Computed values

clean (0001) facet of Ru, reaction Ir(acac)3 → C15H20IrO6* + H* (by C-H scission; Ir(acac)3 = tris(acetylacetonato)iridium) at a full inhibitor layer of (dimethylamino)trimethylsilane (bound by SiMe3(NMe2) → SiC5H14N* + ½ H2; 1.9 per nm²), 1.57 nm² cell by r2SCAN+rVV10 (remark: an unconfirmed saddle; may include the layer's own decomposition; the inhibitors move aside, over an unknown barrier) -> H–Ru distance between the reacting atoms in the transition state 1.72 Å